{"compound": "tetragonal AlPtTa6", "space_group": "No. 115", "system": "constrained to the Mo6PtAl lattice", "method": "PBEsol", "mean NN distance [Å]": 2.535, "average nearest-neighbor distance at the 14-coordinate Ta site [Å]": 2.873}